Calculated properties

Q: What does r²SCAN+rVV10 give for Au(111)/Ni2B(101) (CuAl2 type)?
A: The reversible work per unit area to separate the interface into two free surfaces is 2.96 J m⁻², the adhesion energy W_ad (capped at twice the metal's surface energy) is 2.45 J m⁻², the contact angle (CA) is 0 ° and the interfacial distance is 1.96 Å.